Within HISS, a (100)-oriented B2NP surface (No. 115) (4.3 Å film) (remark: doubtful) is found to have a workfunction of 5.70 eV.

Within DFT-PBEsol, a (110)-oriented Ag3CuAl2 surface (No. 99) (6.4 Å film) (remark: doubtful: the k-mesh, or the interpolation on it, may be too coarse) is found to have a workfunction of 4.40 eV.

Within r2SCAN+rVV10, a two-dimensional (2D) nanosheet of Co2AsTe2 (No. 194) (4 layers) is found to have a workfunction of 4.83 eV.

Within DFT-HSE06, the (100) surface of Y5PtSe4 (I4/mmm) (4.0 Å film) is found to have a workfunction of 3.14 eV.